Calculations on Ba2ZnCu (P4/mmm) (on the lattice of Ba2AuCu) with PBEsol yield a phonon-induced electrical resistivity parallel to the basal plane at room temperature of 52.28 μΩ-cm, a c-axis resistivity due to electron-phonon scattering at room temperature of 49.55 μΩ-cm, an e-ph coupling constant of 1.113 and a 300 K electron mean free path of 2.303 nm.
With r²SCAN, we obtain for CaCu2Ga3 (P6/mmm, no. 191) a phonon-induced electrical resistivity parallel to the basal plane at room temperature of 11.75 μΩ-cm, a c-axis resistivity due to electron-phonon scattering at room temperature of 9.077 μΩ-cm, an e-ph coupling constant of 0.356 and a 300 K electron mean free path of 13.08 nm.
Calculations on Mg2La3Ag (P4/mmm, no. 123) with r²SCAN yield a phonon-induced electrical resistivity parallel to the basal plane at room temperature of 65.90 μΩ-cm, a c-axis resistivity due to electron-phonon scattering at room temperature of 94.03 μΩ-cm, an e-ph coupling constant of 0.673 and a 300 K electron mean free path of 3.615 nm.
Calculations on Mg5Li (P-62m, no. 189) with PBEsol yield a phonon-induced electrical resistivity parallel to the basal plane at room temperature of 6.749 μΩ-cm, a c-axis resistivity due to electron-phonon scattering at room temperature of 5.437 μΩ-cm, an e-ph coupling constant of 0.234 and a 300 K electron mean free path of 21.65 nm.
With r²SCAN, we obtain for PtCu (P4/mmm, no. 123) (fixed PtPd cell) a phonon-induced electrical resistivity parallel to the basal plane at room temperature of 10.05 μΩ-cm, a c-axis resistivity due to electron-phonon scattering at room temperature of 15.19 μΩ-cm, an e-ph coupling constant of 0.416 and a 300 K electron mean free path of 8.661 nm.
Calculations on Ca3ZnAl3Cd2 (P-62m, no. 189) with r²SCAN yield a phonon-induced electrical resistivity parallel to the basal plane at room temperature of 23.41 μΩ-cm, a c-axis resistivity due to electron-phonon scattering at room temperature of 16.49 μΩ-cm, an e-ph coupling constant of 0.313 and a 300 K electron mean free path of 9.270 nm.
With PBEsol, we obtain for W3C2 (R-3c, no. 167) a phonon-induced electrical resistivity parallel to the basal plane at room temperature of 59.11 μΩ-cm, a c-axis resistivity due to electron-phonon scattering at room temperature of 65.79 μΩ-cm, an e-ph coupling constant of 1.449 and a 300 K electron mean free path of 1.584 nm.
With r²SCAN, we obtain for Ti4AgSiN2 (P-6m2, no. 187) a phonon-induced electrical resistivity parallel to the basal plane at room temperature of 24.26 μΩ-cm, a c-axis resistivity due to electron-phonon scattering at room temperature of 94.57 μΩ-cm, an e-ph coupling constant of 0.348 and a 300 K electron mean free path of 5.887 nm.
With r²SCAN, we obtain for HfCu2Al (P63/mmc, no. 194) (fixed TiCu2Al cell) a phonon-induced electrical resistivity parallel to the basal plane at room temperature of 19.31 μΩ-cm, a c-axis resistivity due to electron-phonon scattering at room temperature of 15.31 μΩ-cm, an e-ph coupling constant of 0.225 and a 300 K electron mean free path of 11.53 nm.
Calculations on Zr4SiC2P (P-6m2, no. 187) with r²SCAN yield a phonon-induced electrical resistivity parallel to the basal plane at room temperature of 34.39 μΩ-cm, a c-axis resistivity due to electron-phonon scattering at room temperature of 163.9 μΩ-cm, an e-ph coupling constant of 0.481 and a 300 K electron mean free path of 4.943 nm.
Calculations on Cu2Si (P-62m) with r²SCAN yield a phonon-induced electrical resistivity parallel to the basal plane at room temperature of 15.07 μΩ-cm, a c-axis resistivity due to electron-phonon scattering at room temperature of 16.62 μΩ-cm, an e-ph coupling constant of 0.312 and a 300 K electron mean free path of 12.30 nm.
Calculations on MgZn5 (P-6m2) with r²SCAN yield a phonon-induced electrical resistivity parallel to the basal plane at room temperature of 8.313 μΩ-cm, a c-axis resistivity due to electron-phonon scattering at room temperature of 8.852 μΩ-cm, an e-ph coupling constant of 0.429 and a 300 K electron mean free path of 14.04 nm. Experimentally, MgZn5 (phase not stated) has a resistivity of 23.697 μΩ cm (polycrystal, 313 K, electrical conductivity, deformed sample).